DFT results

crystal; symmetry; case; theory; result
YTiNbO6; Cm; -; DFT (r2SCAN); volume 12.9 Å³ per atom
Li6Zr2Pt4Cd3; I4/mmm, No. 139; wavelength: 633, thickness: 10; DFT-PBEsol; "yellowness b* 7; chroma C* 7; share of sunlight that a flat surface absorbs 32 %; transmittance of daylight through a film 10 nm thick 34 %; width of the hyperbolic range of photon energy 0.00 eV; contrast of the reflectance between polarisations at 633 nm 7 points"
TlICl2; R-3m, No. 166; -; r2SCAN+rVV10; volume 30.3 Å³ per atom
LuAlF6; Pn-3, No. 201; -; DFT (r2SCAN); "density 4.49 g/cm³; energy above competing phases 30 meV/atom; cohesive energy 5.75 eV/atom"
Ta2Si; I4/mcm; -; DFT-PBEsol; resistivity at 300 K of a square wire 8 nm wide 39.9 μΩ cm
BaAuSnBi; Cmcm, No. 63; temperature: 300; PET-OMAD, anharmonic (SCPH), static frequency at 300 K, on a structure that the potential relaxed and DFT didn't; static frequency of the lowest optical mode at Γ at 300 K by SCPH in a learned potential 26 cm⁻¹
Ta2Be2Si; Cmcm, No. 63; -; r2SCAN+rVV10; volume 12.7 Å³ per atom
LiNbO3-type ZnSnO3; -; -; r2SCAN+rVV10; volume 11.2 Å³ per atom
Pt5InSi; P4/mmm; -; isotropic Eliashberg theory in r2SCAN; superconducting temperature by isotropic Eliashberg theory in r2SCAN 0.0 K
TiZn7; Fm-3m, No. 225; -; isotropic Eliashberg theory in PBEsol; superconducting temperature by isotropic Eliashberg theory 0.6 K
ScCuSi; Cmcm, No. 63; -; DFT (r2SCAN); "highest vibration at Γ, without the longitudinal shift 357 cm⁻¹; lowest optical vibration 133 cm⁻¹; root-mean-square frequency of the vibrations 216 cm⁻¹"
Ti3Ir2PdGa3; P-62m, No. 189; -; DFT (r2SCAN); formation energy -0.83 eV per atom
LiBaCl3; Imma; -; hybrid DFT (HSE06); computed band gap 5.98 eV
NiSnSe; Pca21, No. 29; -; DFT (r2SCAN); formation energy -0.35 eV per atom
Cs2AuScI6; P4/mmm, No. 123; -; an optimally tuned hybrid (PBE-based, with a spin-orbit correction); computed excess of the least direct gap over the band gap, by the optimally tuned hybrid 0.92 eV
ThPtP; P-6m2; -; DFT (r2SCAN); "least plasma energy over polarisations 2.57 eV; share of sunlight that a flat surface absorbs 54 %; plasmonic quality −ε1/ε2 at 633 nm 0.00; reflectance at 633 nm 53 %; transmittance of daylight through a film 10 nm thick 28 %; contrast of the reflectance between polarisations at 633 nm 16 points"